orthorhombic barium lanthanum oxide (BaLa2O4) (space group Pnma, orthorhombic), (001) slab | DFT-r2SCAN | semilocal ionisation energy 4.78 eV | semilocal electron affinity 1.19 eV
hexagonal gallium aluminum nitride (GaAl3N4) (space group P6_3mc, hexagonal), (10-10) slab, against: CdTe | r2SCAN+rVV10 | semilocal ionisation energy 6.24 eV | semilocal electron affinity 2.26 eV